DFT results

## CH₃CH₂CH₂CH₃ adsorbate on Rh(100)
r2SCAN+rVV10//rev-vdW-DF2 results
remark: the same calculation in rev-vdW-DF2 missed its lab check on binding energies
harmonic free energy of adsorption at 10 Pa (200 °C): 0.35 eV
harmonic free energy of adsorption at 10 Pa (300 °C): 0.58 eV
harmonic free energy of adsorption at 10 Pa (400 °C): 0.81 eV

## Cu(hfac)(cod) adsorbed on Al/Cu-terminated η2-CuAl(001) (axes b < c < a), cod: 1,5-cyclooctadiene, hfac: hexafluoroacetylacetonate
rev-vdW-DF2 results
remark: this method missed its lab check on binding energies; an adsorbed state has a lower form, perhaps behind a barrier; some starts fell apart, so it may be short-lived
harmonic free energy of adsorption at 10 Pa (200 °C): -1.72 eV
harmonic free energy of adsorption at 10 Pa (300 °C): -1.40 eV
harmonic free energy of adsorption at 10 Pa (400 °C): -1.08 eV

## Al(C₂H₅)₂Cl/RuAl(110) with mixed Al/Ru termination
r2SCAN+rVV10//rev-vdW-DF2 results
remark: the same calculation in rev-vdW-DF2 missed its lab check on binding energies; some starts fell apart, so it may be short-lived; the slab's lower magnetic state isn't used
harmonic free energy of adsorption at 10 Pa (200 °C): -1.28 eV
harmonic free energy of adsorption at 10 Pa (300 °C): -0.98 eV
harmonic free energy of adsorption at 10 Pa (400 °C): -0.68 eV

## Al(N(CH₃)₂)2Cl on Al-terminated Ni₂Al₃(101̄1)
RPBE//rev-vdW-DF2 results
remark: the same calculation in rev-vdW-DF2 missed its lab check on binding energies
harmonic free energy of adsorption at 10 Pa (200 °C): -0.30 eV
harmonic free energy of adsorption at 10 Pa (300 °C): 0.03 eV
harmonic free energy of adsorption at 10 Pa (400 °C): 0.35 eV